DFT results

Crystal & Symmetry & Theory & Result \\
\hline
Mg$_{2}$Ag$_{7}$InSb$_{2}$ & Cmmm, no. 65 & r²SCAN & real part of the dielectric constant at a wavelength of 633 nm -6.6; imaginary part of the dielectric function at 633 nm 20 \\
Cu$_{2}$MgO$_{4}$ & Cmcm, no. 63 & r²SCAN & bulk elastic modulus 186 GPa \\
Pd6CuAl & P4/mmm & r²SCAN & cell volume per atom 14.3 Å3/atom \\
LaNiSi$_{2}$ & Cmmm, no. 65 & r²SCAN & shortest Ni–Si distance 2.33 angstrom; shortest La–Si distance 3.13 angstrom \\